Formula & Space group & System & Method & Defect formation enthalpy with the Fermi energy at midgap [eV] \\
\hline
AgCd$_{2}$AlTe$_{4}$ & #121 & Cd-site Li, in the growth environment that most promotes this defect & r²SCAN+rVV10 with HSE06 band edges & 0.01 \\